Calculated properties

Compound, Theory, Result
"a-Ti0.50(Si,Ge)0.50/Si0.5Ge0.5 (wide contact sample 6, dopant: P on Ge, plane 4, site 6, NN: 2 Ge, 2 Si)", HSE06+SOC, segregation energy with respect to a bulk site -0.77 eV; n-SBH change -0.492 eV
a (11-24) grain boundary in Ru with C in hole 3, r²SCAN, GB segregation energy E_seg per defect -0.4 eV; GB energy 1.74 J/m²; grain boundary excess volume 0.546 Å; specific resistance 0.655 fΩ m²
"substitutional sulfur impurity at the Si0.5Ge0.5/amorphous Ti0.62(Si,Ge)0.38 junction (sample 3, atomic plane 3, germanium site 3, adjacent to 1 titanium, 1 germanium and 2 silicon atoms)", HSE06+SOC, segregation energy with respect to a bulk site -2.40 eV; n-SBH change -0.510 eV
"As for Si in plane 3 (site 1, with 4 Si as neighbours) at a contact of amorphous Ti0.50(Si,Ge)0.50 on Si0.5Ge0.5, sample 23", "r2SCAN (our DFT code, on VASP's structure)", segregation energy with respect to a bulk site -0.59 eV; n-SBH change -0.640 eV
"Ga_Si in the film at the a-Ti0.50Si0.50/Si interface (sample 3, site 1, neighbors: 4 Ti, 3 Si)", "r2SCAN (VASP, relaxed, cutoff ev: 500, datasets: semicore)", segregation energy with respect to a bulk site -0.82 eV; n-SBH change 0.019 eV; extra volume due to the impurity atom 1.17 Å³
a Σ7(123) grain boundary in Mo with S in hole 2, "r2SCAN (our DFT code, on a learned potential's structure, mesh ang: 32)", GB segregation energy E_seg per defect -2.89 eV
the insertion of SiH2 into Cl3Si-Cl, CCSD(T) at the basis limit, insertion barrier height 1.43 kJ/mol; E(products) − E(reactants) -220.13 kJ/mol
"strontium diffusion step along an O-Si⁴⁺-O unit in +2.0%-strained amorphous SiO2 (structure A, around site 110, 150° and 144° Si-O-Si bridges)", HSE06, ΔE_f referenced to the same atom in the Si crystal -1.34 eV
oxygen on Pt(111) at +4% strain, "r2SCAN (our DFT code, four layers)", energy of adsorption of additional oxygen from 1/2 up to 1 monolayer coverage -0.14 eV
Cu Σ11(113) grain boundary, "r2SCAN (VASP, on a learned potential's structure, cutoff ev: 450, mesh ang: 45)", GB energy 0.355 J/m²
oxygen on Rh(111) at +3% strain, "r2SCAN (VASP, four layers)", E_ad of O at 1/4 ML coverage -2.25 eV; work function shift at 1/4 ML coverage 0.36 eV
"Se migration along the Ge–Si²⁺–O pathway at the Si(111)/SiO2 interface, with Ge on the Si⁰ site (model C, entry 45, Si–Si bond length 2.42 Å, Si–O–Si angle 139°)", HSE06, migration barrier E_m 3.35 eV